First-principles data

Crystal; Space group; Functional; Remark; net magnetic moment μ [μB/atom]
monocalcium aluminate (CaAl2O4); P2_1/m, monoclinic; HSE06; -; 0.00
KInTe2; R3m, rhombohedral; r2SCAN+rVV10; -; 0.00
ordered Mg0.625Zn0.375O; I4/mmm, tetragonal; r2SCAN; -; 0.00
CuHg2AlSe4; I-4, tetragonal; r2SCAN+rVV10; -; 0.00
CsLi17Nb18O36; Pm, monoclinic; r2SCAN; -; 0.00
Ag7PdF4; P3m1; r2SCAN; -; 0.00
Fe5AsTe3; P4mm; r2SCAN; -; 0.00
Cs2Br; P4_2/mnm, tetragonal; r2SCAN; -; 0.21
NiPt4Ga2; Ibam; r2SCAN; the magnetic order is undecided; 0.08
alpha-CsCl; Pm-3m; r2SCAN+rVV10; -; 0.00
skutterudite-type nickel triphosphide; -; r2SCAN; -; 0.00
Nb3Ni11TlSb2; P4/mmm, tetragonal; r2SCAN; -; 0.00
LaCrB4; Pbam; r2SCAN; -; 0.00
LaMgCu; P-62m, hexagonal; r2SCAN; -; 0.00
Cs3LaThSnS6; P6_322, hexagonal; r2SCAN+rVV10; -; 0.00
CuMg8Zn6AlTe16; I-42m; r2SCAN; -; 0.00
In14AlSb3As12; I-4, tetragonal; HSE06; -; 0.00
BaCoIrAs2; P4/nmm, tetragonal; r2SCAN; the magnetic order is undecided; 0.00
FePd8; I4/mmm, tetragonal; r2SCAN; -; 0.70
KAgV2F12; R-3, rhombohedral; r2SCAN; -; 0.00
Li5CuS3; C2/c; HSE06; -; 0.00
Zn2Al2S5; P2_1, monoclinic; r2SCAN; -; 0.00
aluminum tetraoxycarbide (Al4CO4); I-4, tetragonal; r2SCAN; -; 0.00
Fe8Ga; P-3m1; r2SCAN; -; 2.26
Cs4Li3MgBiTe3; C2/m, monoclinic; HSE06+D3; -; 0.00
YMn4Al8; I4/mmm, tetragonal; r2SCAN; -; 0.00
chromium tantalate (CrTaO4); I4_1md, tetragonal; r2SCAN+rVV10; -; 0.00
Mg2CdO3; P-3m1, trigonal; r2SCAN+rVV10; -; 0.00
Ba2PbB6O12; R-3, rhombohedral; r2SCAN; -; 0.00
Na16Li4H2(CH3)(CN2)8(NH2); P1, triclinic; r2SCAN+rVV10; -; 0.00
Li7Pt2Bi3; P-3m1; r2SCAN+D4; -; 0.00
silicon arsenide (SiAs); R3m, rhombohedral; HSE06+D3; -; 0.00